Formula	Case	Theory	Remark	Shortest bond from adsorbate O to surface Ti [Å]
O2 adsorbed on bare TiN(111), ending in Ti	coverage 1.08 per nm², reacted: split into 2 × O (on Ti), 1 O-O bond opened	RPBE	the program warned about an electronic state; may include a change of the slab's magnetic state; the slab's magnetism is unchecked	1.97